PBEsol run on layered perovskite O4RuSr2, Sc replacing Sr (Sc_Sr), 1 of 10 replaced finished: substitution energy E_sub = -0.45 eV
PBEsol run on beta-SnB4O7, Zn substituting for B (site 1 of 2), 1 in 16 (remark: doubtful: the cell isn't fully relaxed) finished: substitution energy E_sub = 4.90 eV
HSE06 run on MgSeO4 (Pnma), Zn substituting for Mg, 1 in 8 finished: lattice parameter a = 9.029 Å, unit-cell edge length b = 6.787 Å, c = 4.951 Å, average distance from the dopant site to its 6 nearest neighbors = 2.146 Å, change in cell volume per atom = 0.224 %
PBEsol run on L12 Cu3Pd (Pm-3m, no. 221), Sn replacing Pd (Sn_Pd), 1 of 8 replaced finished: substitution energy E_sub = 0.03 eV